{"compound": "hawleyite (cadmium sulphide)", "system": "gallium at the cadmium position (GaCd)", "method": "HSE06", "dNN(Ga–S) at q = +1 [Å]": 2.33, "distance of the Ga atom from the lattice site, charge +1 [Å]": 0.01}